We ran r2SCAN+rVV10 with HSE06 band edges on I4/mmm Ca4P2O(101) on P63/mmc InSe(0001) and found that its valence-band offset (Ca$_{4}$P$_{2}$O minus InSe) is 0.462 eV and its conduction-band offset (Ca$_{4}$P$_{2}$O minus InSe) is 1.38 eV.